GeTiN₂O [P2₁, No. 4]; SevenNet-0 (machine-learned potential); B_0 80 GPa
HfZr₂Ti₂N₅ [I4/mmm, No. 139]; PET-MAD-S 1.6 (machine-learned potential); B_0 225 GPa
InGa2AlO6 [R3]; PBEsol; B_0 203 GPa
Sc8AlInN10 [P-1]; MACE-MPA-0 (machine-learned potential); B_0 199 GPa
CoPdGe₂ [P2₁, No. 4]; MACE-MPA-0 (machine-learned potential); B_0 96 GPa
Ga₃B₃AsSb₅ [Cm, No. 8]; PET-OMat-S (machine-learned potential); B_0 64 GPa
Ta2Nb2C3 [R3m]; PET-OMAD-S (machine-learned potential); B_0 248 GPa
Ge₃STe₂ [Cm, No. 8]; SevenNet-0 (machine-learned potential) (remark: doubtful: it relaxed to a cell whose proportions differ from the given one's by over 8%); B_0 24 GPa
HfWVIrO₈ [Pmmm, No. 47]; MACE-MPA-0 (machine-learned potential); B_0 195 GPa
Ti6BGaSi [P-6]; PET-OMAD-S (machine-learned potential); B_0 132 GPa
CdZnAl₂Ga₂O₈ [C2/m, No. 12]; MACE-MPA-0 (machine-learned potential); B_0 178 GPa
Mg₂ZnCdCl₈ [P-1, No. 2]; MACE-MPA-0+D3(BJ) (machine-learned potential); B_0 28 GPa
Ti3Co3SiGe2 [P-6]; PET-OMat-S (machine-learned potential); B_0 168 GPa
SnGeSi₆O₁₆ [C2, No. 5]; SevenNet-0 (machine-learned potential); B_0 14 GPa
MgZnSc₃AlO₈ [R3m, No. 160]; SevenNet-l3i5 (machine-learned potential); B_0 149 GPa
Ba₃SrF₈ [Pm-3m, No. 221]; LDA; B_0 79 GPa